DFT results

Formula  Space group  System  Theory  Result  expt.
monoclinic RuCoSr2O6  C2/m  -  r²SCAN  density 5.84 g/cm³; energy above competing phases 3 meV/atom; cohesive energy 5.25 eV/atom  -
monoclinic Pt5Pd2Gd2  C2/m  -  r²SCAN  density 15.47 g/cm³; energy above competing phases 13 meV/atom; cohesive energy 5.83 eV/atom; states at Fermi level 0.48 per eV per atom  -
cubic AlZn3Nd4  Im-3m  -  r²SCAN  density 6.60 g/cm³; energy above competing phases 22 meV/atom; states at Fermi level 1.01 per eV per atom  -
Zn2Sn2AsP3  P3m1  -  r²SCAN  density 4.77 g/cm³; energy above competing phases 61 meV/atom; cohesive energy 3.02 eV/atom  -
LiCuS  Fddd  -  r²SCAN  density 3.40 g/cm³; energy above competing phases 24 meV/atom; cohesive energy 3.65 eV/atom  -
NaOCN  P31  -  PBE  density 1.29 g/cm³; cohesive energy 5.24 eV/atom  -
tetragonal Cu4EuP3  P4/mmm  -  r²SCAN  density 6.94 g/cm³; energy above competing phases -10 meV/atom; cohesive energy 4.00 eV/atom; states at Fermi level 0.30 per eV per atom  -
Cs2Hg2O3  Imm2  -  r²SCAN  density 5.67 g/cm³; energy above competing phases 65 meV/atom; cohesive energy 2.42 eV/atom  -
hexagonal strontium disilicide (SrSi2)  P63/mmc  -  r²SCAN  density 3.44 g/cm³; energy above competing phases 38 meV/atom; cohesive energy 4.10 eV/atom; states at Fermi level 0.28 per eV per atom  SrSi2 (cubic, P4332): density 3.35 g/cm³
layered LiCrO2  R-3m  -  r2SCAN+U  density 4.33 g/cm³  -
UFeAl  P-62m  -  r²SCAN  density 10.29 g/cm³; energy above competing phases 126 meV/atom; cohesive energy 4.67 eV/atom; states at Fermi level 1.34 per eV per atom  -
orthorhombic IrTaGe  Pnma  -  PBE  density 15.66 g/cm³; cohesive energy 6.84 eV/atom; states at Fermi level 0.21 per eV per atom  -
orthorhombic CoZrSi2  Cmcm  -  PBE  density 5.81 g/cm³; cohesive energy 5.81 eV/atom; states at Fermi level 0.45 per eV per atom  -
monoclinic Ni2NaSe4  C2/m  -  r2SCAN+rVV10  density 5.15 g/cm³; cohesive energy 3.61 eV/atom; states at Fermi level 0.353 per eV per atom  -
CaSiB2O6  P1  -  r²SCAN  density 3.12 g/cm³; energy above competing phases 88 meV/atom; cohesive energy 6.50 eV/atom  -
L12 Pt3Hf  Pm-3m  -  PBE  density 19.29 g/cm³; cohesive energy 6.83 eV/atom; states at Fermi level 0.05 per eV per atom  -
cubic MnBa2H6  Fm-3m  -  r²SCAN  density 4.47 g/cm³; cohesive energy 2.84 eV/atom  -
orthorhombic Nb2MgO4  Pnnm  -  PBE  density 5.71 g/cm³; energy above competing phases -14 meV/atom; cohesive energy 6.50 eV/atom  -
orthorhombic CuSi2P3  Cmc21  NM calculation  r²SCAN  density 3.30 g/cm³; cohesive energy 4.16 eV/atom  -
tetragonal SnNaKTe5  I4/mcm  -  r²SCAN  density 4.92 g/cm³; energy above competing phases 53 meV/atom; cohesive energy 2.61 eV/atom  -
tetragonal RhCrTeO6  P-421m  -  r2SCAN+U  density 6.54 g/cm³; energy above competing phases 1 meV/atom  -
orthorhombic BeSbF5  Pnma  -  r2SCAN+rVV10  density 3.79 g/cm³; cohesive energy 4.50 eV/atom  -
orthorhombic VZrSi  Pnma  -  PBE  density 5.74 g/cm³; energy above competing phases 30 meV/atom; cohesive energy 6.11 eV/atom; states at Fermi level 0.77 per eV per atom  -
Co5Al3O12  Pc  -  r2SCAN+U  density 5.54 g/cm³; energy above competing phases 30 meV/atom  -
trigonal PbTlBa  P3m1  -  r²SCAN  density 8.14 g/cm³; energy above competing phases 21 meV/atom; cohesive energy 2.87 eV/atom; states at Fermi level 0.43 per eV per atom  -
Eu3TlC  Pm-3m  -  r²SCAN  density 8.18 g/cm³; energy above competing phases 200 meV/atom; cohesive energy 3.37 eV/atom; states at Fermi level 1.82 per eV per atom  -
CsYSe2  P63/mmc  -  r²SCAN  density 4.84 g/cm³; energy above competing phases -80 meV/atom; cohesive energy 4.49 eV/atom  -
triclinic copper(II) orthoarsenate (Cu3(AsO4)2)  P-1  -  r²SCAN  density 5.04 g/cm³; energy above competing phases -20 meV/atom; cohesive energy 4.17 eV/atom  Cu3(AsO4)2 (lammerite, P21/c): density 5.263 g/cm³ (X-ray density from cell)
tetragonal Cr2NiS4  I41/amd  -  r2SCAN+rVV10  density 4.15 g/cm³; states at Fermi level 0.493 per eV per atom  -
ThCoGe  Pnma  -  r²SCAN  density 10.49 g/cm³; energy above competing phases 51 meV/atom; cohesive energy 5.40 eV/atom; states at Fermi level 0.16 per eV per atom  -
tetragonal RuBaKO4  I4mm  -  r²SCAN  density 5.50 g/cm³; energy above competing phases 11 meV/atom; cohesive energy 4.84 eV/atom  -
Cr5O8  R-3m  -  r²SCAN  density 4.79 g/cm³; energy above competing phases 157 meV/atom; cohesive energy 5.31 eV/atom; states at Fermi level 0.12 per eV per atom  -